Within ωB97M-V/SMD//B3LYP-D4, the cleavage of the Ti–O bond by aqueous HF2⁻ in the Ti(OH)2F-OTi(OH)3 cluster model of TiO2 (with 3 extra explicit water molecules and 1 M etchant, route where the new group first attaches to the metal) (remark: this method missed its lab check; includes the metal's uptake of water; the metal may hold too few waters; forms with a further bridge, which can be much lower, were left out) is found to have a Gibbs energy of the product complex relative to the separated reactants (25 °C) of -46.4 kJ/mol.

Within HSE06 on r2SCAN geometries, a Ga atom (bonded to 4 O; 3.43 Å from the defect) at an O vacancy (charge 0; the missing O was bonded to 3 Ga; nearest metals Ga at 1.4 Å, Ga at 1.5 Å, Ga at 2.3 Å, Ga at 2.7 Å and Ga at 3.4 Å) in amorphous In-Ga oxide (In:Ga = 1:5) (remark: such values missed their lab check; a learned potential made the glass; includes a lasting rearrangement of the glass) is found to have a quadrupole coupling C_Q of ⁷¹Ga of 18.0 MHz.

amorphous Ga2O3 with an O vacancy (180-atom model no. 7) was studied in HSE06 (relaxed in HSE06) (remark: a learned potential made the glass; not checked against measurements; the RPA puts such levels lower in energy; corrected for the glass's own relaxation), where its transition level below conduction band (+2/0, between each charge's most stable site) equals 0.26 eV.

Within scalar-relativistic ωB97M-V, a two-atom system of uncharged Sb and Hg in free space (lowest state found, impact parameter b = 0, vs. Ecm) (remark: not checked against measurements) is found to have a distance of closest approach (at 1000 eV) of 0.772 Å and a distance of closest approach (at 3000 eV) of 0.568 Å.

An In atom (bonded to 6 O at 2.12 to 2.36 Å) in amorphous multicomponent oxide with In, Ga and Zn cations in a mole ratio of 1:3:6 (no defects, quench #3) was studied in DFT (r2SCAN) (remark: such values missed their lab check, which had only other elements; a learned potential made the glass), where its quadrupole coupling C_Q of ¹¹⁵In equals -178 MHz and its field-gradient asymmetry η equals 0.64.

The initial uptake of tricarbonyl(trimethylenemethane)ruthenium after the inhibitor N,N-dimethylaniline (100 Pa; a full layer wherever it stays) on bare Ru(0001) versus methylated amorphous SiO2 (SiOCH model) with 2.8 Si-CH3 per nm² and 1.4 OH per nm² (P_prec = 10 Pa) was studied in transition-state theory on r2SCAN+rVV10 (no better than guessing on published processes) (remark: this method missed its lab check on sticking probabilities; first steps on ideal surfaces, not a film's selectivity; one patch of a glass that a learned potential made; the slab may have a lower form; this approach missed its lab check on selectivity; uptake on Ru(0001) is rough; uptake on SiOCH may be too low), where its log10 of the uptake rate on Ru(0001) over that on SiOCH (150 °C) equals -1.7.

Within r2SCAN+rVV10, polar orthorhombic (Pca21) ZrO2 with Ga on 3.12% of the cation sites and F on 1.56% of the anion sites (cell relaxed to zero stress, single Zr31GaO63F SQS, lowest-energy polarization inversion path found with no imposed uniformity, 32 f.u.) (remark: not checked against measurements) is found to have a switching barrier of 33.3 meV per formula unit.

The H_i–N_O complex in anatase (O2Ti) (charge 0, Cs symmetry, local vibrational mode: the 2nd highest of 2, a bend or wag of H across its bond to N) was studied in DFT (r2SCAN) (remark: may lie within the host's longitudinal optical band), where its isotope shift of the harmonic wavenumber (¹⁵N in place of ¹⁴N at the defect's N) equals -2.5 cm-1.